First-principles data

When Br_{O} in rutile (titanium dioxide) (1 of 32 replaced) is calculated with PBEsol (remark: doubtful: the moment doesn't fit the electron count, so bands are partly filled on this k-mesh), the total spin magnetic moment of the cell is 0.711 Bohr magnetons and the largest single-site spin moment (m_max) is 0.096 Bohr magnetons.

When La2Pd2In intermetallic (space group P4/mbm) is calculated with r2SCAN, the N(E) within ~0.4 eV of E_F is 0.623 states/eV per atom.